AlN(0001) with a 3:4 ratio of adsorbed F to top-layer Al, Al atom (bonded to 3 Cl, and to 2 F of the surface) of intact adsorbed AlCl3, adsorbate coverage of 1.00 per nm² by r2SCAN ΔSCF on r2SCAN+rVV10 geometries (remark: its lab check passed, but had no case like this; the slab has an unscreened polarization field; partly dissociated, with a bond stretched by over 18%; the slab's own field lowers the top's lines by roughly 0.55 eV against the substrate's; its calibration, in a metal, may not carry over; at best metastable, as a reacted form is lower; a bond of the surface opens) -> Al 2p3/2 binding energy (referenced to the vacuum level of the adsorbate-free surface, calibrated to one measured line) 82.46 eV
(0001)-oriented α-Al₂O₃ with its surface hydroxylated to 15.3 bridging OH per nm², Al atom (in AlHO; bonded to O, and to 3 O of the surface) of the adsorbed product of the step (O)2AlCl* + H2O → (O)2Al(OH)* + HCl (earlier: AlCl3 monomer binds at O-H and loses Cl as HCl, then the grafted group loses Cl as HCl to another O-H), adsorbate coverage of 0.73 per nm² by PBEsol ΔSCF on r2SCAN+rVV10 geometries (remark: its lab check passed, but had no case like this; its calibration, in a metal, may not carry over; the product may have lower forms) -> Al 2p3/2 binding energy (referenced to the vacuum level of the adsorbate-free surface, calibrated to one measured line) 77.34 eV